Simulation summary

With PBEsol, we obtain for AlCInTi$_{2}$ in P4/mmm (on the lattice of Sc2InAlC) a resistivity from phonons at 300 K (in the basal plane) of 87.26 μΩ cm, a resistivity from phonons at 300 K (along c) of 73.84 μΩ cm, an electron-phonon coupling constant λ of 0.783 and an electrons' mean free path at 300 K of 1.582 nm.
With r2SCAN, we obtain for P$_{3}$Rh$_{4}$Sr in P4/mmm a resistivity from phonons at 300 K (in the basal plane) of 17.72 μΩ cm, a resistivity from phonons at 300 K (along c) of 33.26 μΩ cm, an electron-phonon coupling constant λ of 0.316 and an electrons' mean free path at 300 K of 9.008 nm.
With r2SCAN, we obtain for LaCuAs in P-6m2 a resistivity from phonons at 300 K (in the basal plane) of 80.72 μΩ cm, a resistivity from phonons at 300 K (along c) of 138.7 μΩ cm, an electron-phonon coupling constant λ of 0.845 and an electrons' mean free path at 300 K of 2.224 nm.
With r2SCAN, we obtain for GeRh$_{3}$Y$_{2}$ in R$\bar{3}$m a resistivity from phonons at 300 K (in the basal plane) of 40.52 μΩ cm, a resistivity from phonons at 300 K (along c) of 16.34 μΩ cm, an electron-phonon coupling constant λ of 0.456 and an electrons' mean free path at 300 K of 5.635 nm.
With PBEsol, we obtain for CaIn2Sn2 in P-3m1 a resistivity from phonons at 300 K (in the basal plane) of 34.30 μΩ cm, a resistivity from phonons at 300 K (along c) of 71.86 μΩ cm, an electron-phonon coupling constant λ of 0.449 and an electrons' mean free path at 300 K of 7.777 nm.
Calculations on Au$_{2}$BaY in P4/mmm (on the lattice of BaCaAu2) with r2SCAN yield a resistivity from phonons at 300 K (in the basal plane) of 29.86 μΩ cm, a resistivity from phonons at 300 K (along c) of 29.82 μΩ cm, an electron-phonon coupling constant λ of 0.521 and an electrons' mean free path at 300 K of 4.855 nm.
Calculations on Ge$_{2}$HfTi in R$\bar{3}$m with r2SCAN yield a resistivity from phonons at 300 K (in the basal plane) of 32.35 μΩ cm, a resistivity from phonons at 300 K (along c) of 25.82 μΩ cm, an electron-phonon coupling constant λ of 0.204 and an electrons' mean free path at 300 K of 12.27 nm.
Calculations on Al$_{2}$PtRh in I$\bar{4}$m2 (on the lattice of PtNiAl2) with PBEsol yield a resistivity from phonons at 300 K (in the basal plane) of 14.01 μΩ cm, a resistivity from phonons at 300 K (along c) of 17.95 μΩ cm, an electron-phonon coupling constant λ of 0.445 and an electrons' mean free path at 300 K of 7.635 nm.
With r2SCAN, we obtain for IrRuSi$_{2}$Zr in I$\bar{4}$m2 (on the lattice of ZrRuCoSi2) a resistivity from phonons at 300 K (in the basal plane) of 22.72 μΩ cm, a resistivity from phonons at 300 K (along c) of 10.30 μΩ cm, an electron-phonon coupling constant λ of 0.381 and an electrons' mean free path at 300 K of 8.009 nm.
With PBEsol, we obtain for Cu3Ge in P4/mmm (on the lattice of Pd3Ge) a resistivity from phonons at 300 K (in the basal plane) of 16.56 μΩ cm, a resistivity from phonons at 300 K (along c) of 16.86 μΩ cm, an electron-phonon coupling constant λ of 0.787 and an electrons' mean free path at 300 K of 4.951 nm.
With r2SCAN, we obtain for NiTa in P4/nmm (on the lattice of TaPd) a resistivity from phonons at 300 K (in the basal plane) of 21.47 μΩ cm, a resistivity from phonons at 300 K (along c) of 48.86 μΩ cm, an electron-phonon coupling constant λ of 0.446 and an electrons' mean free path at 300 K of 5.046 nm.
Calculations on OSc$_{2}$ in I4$_{1}$/amd with PBEsol yield a resistivity from phonons at 300 K (in the basal plane) of 60.73 μΩ cm, a resistivity from phonons at 300 K (along c) of 45.99 μΩ cm, an electron-phonon coupling constant λ of 0.370 and an electrons' mean free path at 300 K of 3.250 nm.